DFT results

clean Ir(111) surface, Cl atom (in Cl3OW; bonded to W, and to Ir of the surface; Cl-W 2.37 Å, Cl-surface Ir 2.45 Å) of reacted WOCl4 (split into Cl3OW (on Ir) and Cl (on Ir)), surface concentration Γ = 0.98 nm⁻² by r2SCAN ΔSCF on r2SCAN+rVV10 geometries (remark: its lab check passed, but had no case like this; other products may be lower) → Cl 2p3/2 BE (vs. E$_F$, one-point calibration to experiment) 198.85 eV